Simulation summary

HSE06 on r2SCAN geometries run on amorphous Ga-Zn-O with Ga:Zn = 2:1, Ga atom (bonded to 4 O; 3.66 Å from the defect) at an O vacancy (charge 0; the missing O was bonded to 2 Ga and 1 Zn; nearest metals Ga at 1.2 Å, Ga at 1.5 Å, Zn at 2.7 Å, Ga at 3.5 Å and Zn at 3.6 Å) (remark: such values missed their lab check; a learned potential made the glass; includes a lasting rearrangement of the glass) finished: gallium-71 quadrupolar coupling C_Q = -13.1 MHz
LAK on r2SCAN geometries run on amorphous Ga2O3 (a-Ga2O3), Ga atom (bonded to 4 O; to 5 O without the defect; 2.25 Å from the defect) at an O vacancy (charge 0; the missing O was bonded to 3 Ga; nearest metals Ga at 1.4 Å, Ga at 1.8 Å, Ga at 2.2 Å, Ga at 2.8 Å and Ga at 3.0 Å) (remark: such values missed their lab check; a learned potential made the glass) finished: gallium-71 quadrupolar coupling C_Q = 26.1 MHz
LAK on r2SCAN geometries run on a-InGaZnO4 model prepared by cooling at 3 K/ps, Ga atom (bonded to 5 O; 3.91 Å from the defect) at an O vacancy with one H 2.2 Å away (charge -1; as H on metal; the missing O was bonded to 1 In, 1 Ga and 2 Zn; the metals nearest to the vacant site are Ga at 1.7 Å, Zn at 1.8 Å, Zn at 2.3 Å, In at 2.4 Å and Zn at 2.9 Å) (remark: such values missed their lab check; a learned potential made the glass; metals trap two of the electrons, and in HSE06 such forms are almost never as stable as charge +1) finished: gallium-71 quadrupolar coupling C_Q = -13.0 MHz
r²SCAN run on amorphous In-Ga-O with In:Ga = 1:5, Ga atom (bonded to 5 O; to 4 O without the defect; 3.85 Å from the defect) at an O vacancy (charge 0; the missing O was bonded to 3 Ga; nearest metals Ga at 1.4 Å, Ga at 1.8 Å, Ga at 2.2 Å, Ga at 3.4 Å and Ga at 3.4 Å) (remark: such values missed their lab check; a learned potential made the glass) finished: gallium-71 quadrupolar coupling C_Q = -22.3 MHz, EFG asymmetry parameter η = 0.17
r²SCAN run on amorphous Ga-Zn-O with Ga:Zn = 1:1, Ga atom (with a share of the trapped electrons; neighbours O at 1.85, 1.99 and 2.05 Å; nearest metal Zn at 2.36 Å; 2.46 Å from the defect) at interstitial H (charge -1; as a hydroxyl; nearest metals Ga at 2.5 Å, Ga at 2.6 Å, Zn at 2.6 Å, Zn at 2.9 Å and Zn at 3.4 Å) (remark: such values missed their lab check; a learned potential made the glass; metals trap two of the electrons; includes a lasting rearrangement of the glass) finished: gallium-71 quadrupolar coupling C_Q = -42.1 MHz, EFG asymmetry parameter η = 0.15
LAK on r2SCAN geometries run on amorphous In-Ga oxide (In:Ga = 1:1), Ga atom (bonded to 4 O; to 5 O without the defect; 2.56 Å from the defect) at interstitial H (charge -1; as a hydroxyl; nearest metals Ga at 2.4 Å, In at 2.5 Å, In at 2.6 Å, Ga at 2.6 Å and Ga at 2.8 Å) (remark: such values missed their lab check; a learned potential made the glass; it may ionize in a larger cell; metals trap two of the electrons, and in HSE06 such forms are almost never as stable as charge +1; includes a lasting rearrangement of the glass; the sign means little, as η is near 1) finished: gallium-71 quadrupolar coupling C_Q = 13.5 MHz
LAK on r2SCAN geometries run on a-In–Ga–Zn–O with cation ratio In:Ga:Zn = 3:2:1, Ga atom (bonded to 5 O; to 4 O without the defect; 2.63 Å from the defect) at an O vacancy holding two H (charge +2; as one H on metal and a hydroxyl; the missing O was bonded to 3 In and 1 Ga; nearest metals In at 2.1 Å, In at 2.2 Å, Ga at 2.4 Å, In at 2.4 Å and Ga at 3.7 Å) (remark: such values missed their lab check; a learned potential made the glass; the sign means little, as η is near 1) finished: gallium-71 quadrupolar coupling C_Q = 9.7 MHz
r²SCAN run on a-In–Ga–Zn–O with cation ratio In:Ga:Zn = 2:3:1, Ga atom (bonded to 5 O; 3.93 Å from the defect) (the lower in coupling of 2 such) at an O vacancy holding one H (charge +1; as H on metal; the missing O was bonded to 2 Ga and 1 Zn; nearest metals Ga at 1.7 Å, Ga at 1.7 Å, Zn at 2.6 Å, Ga at 3.5 Å and Zn at 3.5 Å) (remark: such values missed their lab check; a learned potential made the glass; includes a lasting rearrangement of the glass) finished: gallium-71 quadrupolar coupling C_Q = -22.6 MHz, EFG asymmetry parameter η = 0.42
HSE06 on r2SCAN geometries run on a-In–Ga–Zn–O with cation ratio In:Ga:Zn = 1:3:6, Ga atom (bonded to 4 O; 3.98 Å from the defect) at an O vacancy (charge +2; the missing O was bonded to 2 Ga and 2 Zn; nearest metals Zn at 2.1 Å, Ga at 2.5 Å, Zn at 2.5 Å, Ga at 3.3 Å and Ga at 3.3 Å) (remark: such values missed their lab check; a learned potential made the glass; includes a lasting rearrangement of the glass) finished: gallium-71 quadrupolar coupling C_Q = 17.5 MHz
HSE06 on r2SCAN geometries run on amorphous In-Ga-O with In:Ga = 1:2, Ga atom (bonded to 4 O; 2.84 Å from the defect) at interstitial H (charge +1; as a hydroxyl; nearest metals Ga at 2.4 Å, In at 2.8 Å, Ga at 2.8 Å, In at 3.0 Å and Ga at 3.1 Å) (remark: such values missed their lab check; a learned potential made the glass) finished: gallium-71 quadrupolar coupling C_Q = 19.7 MHz
r²SCAN run on amorphous Ga-Zn oxide (Ga:Zn = 5:1), Ga atom (bonded to 6 O at 1.87 to 2.19 Å), defect-free, quenched sample 8 (remark: such values missed their lab check; a learned potential made the glass) finished: gallium-71 quadrupolar coupling C_Q = -17.8 MHz, EFG asymmetry parameter η = 0.79
r²SCAN run on a-In–Ga–Zn–O with cation ratio In:Ga:Zn = 1:4:1, Ga atom (bonded to 4 O; 2.47 Å from the defect) at interstitial H (charge -1; as H on metal; nearest metals Ga at 1.6 Å, Ga at 1.6 Å, Ga at 2.5 Å, Ga at 3.1 Å and Ga at 3.3 Å) (remark: such values missed their lab check; a learned potential made the glass; usually not the lowest form at this charge; includes a lasting rearrangement of the glass) finished: gallium-71 quadrupolar coupling C_Q = -14.7 MHz, EFG asymmetry parameter η = 0.23